According to HSE, a neutral V_Mn center in MnCl2Br2 [#2] (30-atom supercell, referenced to the pure elements) (remark: doubtful: it includes the strain energy of another functional's geometry) has a formation energy E_f of 3.87 eV.